DFT (r2SCAN) run on rutile SnO2 (P42/mnm), N on O's site next to Sb on Sn's site, charge 0, Cs symmetry, atom: the defect's N, with 1 Sb and 2 Sn as neighbours finished: on-site force constant along the stiffest axis (all other atoms fixed) = 35.8 eV/Å², on-site IFC (intermediate axis, other atoms fixed) = 24.9 eV/Å², minimum principal value of the onsite force-constant tensor Φ_ii (all other atoms clamped) = 4.03 eV/Å²
DFT (r2SCAN) run on sapphire (aluminium oxide), oxygen self-interstitial adjacent to the oxygen self-interstitial, charge +2, C1 symmetry, atom: the defect's O with the shorter distance to its nearest O, with 1 O and 1 Al as neighbours finished: on-site force constant along the stiffest axis (all other atoms fixed) = 41.3 eV/Å², on-site IFC (intermediate axis, other atoms fixed) = 17.0 eV/Å², minimum principal value of the onsite force-constant tensor Φ_ii (all other atoms clamped) = 9.28 eV/Å²
DFT (r2SCAN) run on monoclinic zirconium oxide (No. 14), zirconium-site aluminum adjacent to zirconium-site silicon, charge -1, C1 symmetry, atom: the defect's Al, with 6 O as neighbours finished: on-site force constant along the stiffest axis (all other atoms fixed) = 17.5 eV/Å², on-site IFC (intermediate axis, other atoms fixed) = 13.7 eV/Å², minimum principal value of the onsite force-constant tensor Φ_ii (all other atoms clamped) = 11.6 eV/Å²
DFT (r2SCAN) run on wurtzite AlN (P63mc), C on N's site next to a vacancy of N, charge +3, Cs symmetry, atom: the defect's C, with 4 Al as neighbours finished: on-site force constant along the stiffest axis (all other atoms fixed) = 27.4 eV/Å², on-site IFC (intermediate axis, other atoms fixed) = 14.2 eV/Å², minimum principal value of the onsite force-constant tensor Φ_ii (all other atoms clamped) = 9.98 eV/Å²
DFT (r2SCAN) run on diamond-cubic germanium (No. 227), substitutional boron adjacent to fluorine at an interstitial site, at the measured lattice, charge 0, Cs symmetry, atom: the defect's F, with 1 B and 1 Ge as neighbours finished: on-site force constant along the stiffest axis (all other atoms fixed) = 17.5 eV/Å², on-site IFC (intermediate axis, other atoms fixed) = 1.49 eV/Å², minimum principal value of the onsite force-constant tensor Φ_ii (all other atoms clamped) = 0.96 eV/Å²
DFT (r2SCAN) run on 3C-carborundum (No. 216), silicon-site boron adjacent to hydrogen at an interstitial site, 3C polytype, charge 0, C3v symmetry, atom: the defect's H, with 1 C as neighbours finished: on-site force constant along the stiffest axis (all other atoms fixed) = 33.3 eV/Å², on-site IFC (intermediate axis, other atoms fixed) = 1.35 eV/Å², minimum principal value of the onsite force-constant tensor Φ_ii (all other atoms clamped) = 1.34 eV/Å², E_ZP(H) − E_ZP(D) in the harmonic approximation = 74 meV
DFT (r2SCAN) run on HfZrO4 (Pc), N on O's site next to Ta on Hf's site, polar orthorhombic phase, Hf and Zr in alternate (001) planes, charge -2, at a 4-fold site of O, C1 symmetry, atom: the defect's N, with 1 Ta, 2 Zr, 1 Hf and 4 O as neighbours finished: on-site force constant along the stiffest axis (all other atoms fixed) = 24.8 eV/Å², on-site IFC (intermediate axis, other atoms fixed) = 16.5 eV/Å², minimum principal value of the onsite force-constant tensor Φ_ii (all other atoms clamped) = 14.5 eV/Å²
DFT (r2SCAN) run on zinc-blende InP (F-43m), B on In's site next to interstitial H, charge -1, C3v symmetry, atom: the defect's B, with 1 H and 3 P as neighbours (remark: the defect has a further local mode, which wasn't calculated) finished: on-site force constant along the stiffest axis (all other atoms fixed) = 23.7 eV/Å², on-site IFC (intermediate axis, other atoms fixed) = 10.1 eV/Å², minimum principal value of the onsite force-constant tensor Φ_ii (all other atoms clamped) = 10.1 eV/Å²
DFT (r2SCAN) run on alpha-gallium(III) nitride, gallium-site scandium adjacent to gallium-site silicon, charge +1, C1 symmetry, atom: the defect's Si, with 4 N as neighbours finished: on-site force constant along the stiffest axis (all other atoms fixed) = 32.1 eV/Å², on-site IFC (intermediate axis, other atoms fixed) = 30.2 eV/Å², minimum principal value of the onsite force-constant tensor Φ_ii (all other atoms clamped) = 28.3 eV/Å²
DFT (r2SCAN) run on hafnon (hafnium orthosilicate), silicon-site phosphorus adjacent to a silicon-on-hafnium antisite, charge -1, C1 symmetry, atom: the defect's P, with 4 O as neighbours finished: on-site force constant along the stiffest axis (all other atoms fixed) = 78.9 eV/Å², on-site IFC (intermediate axis, other atoms fixed) = 60.1 eV/Å², minimum principal value of the onsite force-constant tensor Φ_ii (all other atoms clamped) = 51.5 eV/Å²